First-principles data

At the PBEsol ΔSCF on r2SCAN+rVV10 geometries level, an O atom (bonded to Ru; accepting 2 H bonds from N) of intact adsorbed RuO4 on amorphous Si3N4 with 4.3 NH2 and 4.3 NH per nm² (coverage 0.86 per nm²) (remark: not checked against measurements; one small patch, and a learned potential made the glass; the surface is metastable, as it has a lower form; a bond of the surface opens; less sure, as electrons probably drifted into a level that the hole pulls down) shows a core-level O 1s binding-energy shift (relative to O bonded to Ru in gaseous RuO4) of -4.91 eV.